{"formula": "clean (010) face of orthorhombic NiSi (Pnma, shortest axis b)", "case": "surface Ni atom (bonded to 4 Si, and to Cl of the adsorbate; 0.3 Å above the adsorbate-free surface's top heavy atom; one of 2 alike) beside reacted SnCl4 (split into Cl2Sn (on Ni and Si) and 2 × Cl (on Si)), adsorbed at a surface density of 0.89 × 10¹⁴ per cm²", "xc": "PBEsol ΔSCF on r2SCAN+rVV10 geometries", "remark": "its lab check passed, but had no case like this; the thin slab distorts; the surface is metastable, as it has a lower form; its calibration, in a metal, may not carry over; other products may be lower", "core-level Ni 2p3/2 binding energy (from the Fermi level, calibrated to one measured line) [eV]": 852.79}
{"formula": "bare NiAl(110)", "case": "surface Ni atom (bonded to 6 Al and 4 Ni, and to Al of the adsorbate; 0.2 Å below the adsorbate-free surface's top heavy atom; one of 2 alike) beside intact adsorbed AlMe3, coverage 1.08 per nm²", "xc": "PBEsol ΔSCF on r2SCAN+rVV10 geometries", "remark": "its lab check passed, but had no case like this", "core-level Ni 2p3/2 binding energy (from the Fermi level, calibrated to one measured line) [eV]": 852.56, "core-level Ni 2p3/2 binding-energy shift (relative to the substrate's own line) [eV]": -0.31}